{"compound": "Zr2NiGe2", "space_group": "C2/m", "method": "DFT-r2SCAN", "width of the hyperbolic range of photon energy [eV]": 0.00, "chroma C*": 4, "lightness L*": 75, "redness a*": 2, "yellowness b*": 4, "least plasma energy over polarisations [eV]": 2.55}
{"compound": "η-Zr4Pd2O", "method": "DFT-r2SCAN", "width of the hyperbolic range of photon energy [eV]": 0.00, "chroma C*": 7, "lightness L*": 72, "redness a*": 7, "yellowness b*": 0.0, "least plasma energy over polarisations [eV]": 1.81}
{"compound": "tetragonal CaCu9Cd2", "space_group": "P4/mbm", "method": "DFT-r2SCAN", "width of the hyperbolic range of photon energy [eV]": 0.00, "chroma C*": 7, "lightness L*": 85, "redness a*": 6, "yellowness b*": 5, "least plasma energy over polarisations [eV]": 5.14}
{"compound": "rhombohedral Sc2Ga2S", "space_group": "R-3m", "method": "DFT-r2SCAN", "width of the hyperbolic range of photon energy [eV]": 0.00, "chroma C*": 9, "lightness L*": 78, "redness a*": -2, "yellowness b*": 9, "least plasma energy over polarisations [eV]": 3.90}
{"compound": "tetragonal MnPt3", "space_group": "I4/mmm", "method": "DFT-r2SCAN", "width of the hyperbolic range of photon energy [eV]": 0.00, "chroma C*": 2, "lightness L*": 84, "redness a*": -2, "yellowness b*": -1, "least plasma energy over polarisations [eV]": 3.71}
{"compound": "orthorhombic NiPt2", "space_group": "Pnma", "method": "DFT-r2SCAN", "width of the hyperbolic range of photon energy [eV]": 0.00, "chroma C*": 3, "lightness L*": 87.3, "redness a*": 1, "yellowness b*": 3, "least plasma energy over polarisations [eV]": 4.23}
{"compound": "cubic Nb3Cr3N", "space_group": "Fd-3m", "method": "DFT-r2SCAN", "width of the hyperbolic range of photon energy [eV]": 0.00, "chroma C*": 2, "lightness L*": 82, "redness a*": -1, "yellowness b*": 2, "least plasma energy over polarisations [eV]": 1.89}
{"compound": "Heusler Co2MnGa", "method": "DFT-r2SCAN", "width of the hyperbolic range of photon energy [eV]": 0.00, "chroma C*": 6, "lightness L*": 76, "redness a*": 0.00, "yellowness b*": -6, "least plasma energy over polarisations [eV]": 3.28}